First-principles data

Calculations on Pb3Mg2S3Se2 in Imm2 with HLE16 yield a hole effective mass mh* harmonically averaged over directions of 0.359 mₑ.